r2SCAN on HSE06 geometries gives Ir at the Al position in alpha-alumina (charge -3, spin 1/2, about C1 symmetry, nucleus: Al with 3 O at 1.79 to 1.81 Å, 2.34 Å from the atom with the most spin) (remark: this charge is never the stable one; the isotropic part lacks core polarization) an isotropic ²⁷Al HFCC of -12.9 MHz and an axial part b of the aluminum-27 hyperfine interaction (A∥ = A_iso + 2b) of 0.50 MHz.
DFT-HSE06 gives Zr at the Al position neighboring Mg at the Al position in aluminum nitride (charge -1, spin 1/2, about Cs symmetry, nucleus: Al with 4 N at 1.83 to 1.90 Å, 3.13 Å from the atom with the most spin, mean of 2 alike) (remark: the isotropic part lacks core polarization) an isotropic ²⁷Al HFCC of 6.36 MHz and an axial part b of the aluminum-27 hyperfine interaction (A∥ = A_iso + 2b) of 1.05 MHz.
r2SCAN on HSE06 geometries predicts that Al at the Zr position neighboring Al at the Hf position in ordered Hf0.5Zr0.5O2 (Pc, no. 7) (polar orthorhombic phase, Hf and Zr in alternate (001) planes, charge -1, spin 1/2, about C1 symmetry, nucleus: Al with 6 O at 1.90 to 2.16 Å, part of the defect, 4.28 Å from the atom with the most spin) (remark: this charge is never the stable one; the isotropic part lacks core polarization) has an isotropic ²⁷Al HFCC of -0.17 MHz and an axial part b of the aluminum-27 hyperfine interaction (A∥ = A_iso + 2b) of 0.21 MHz.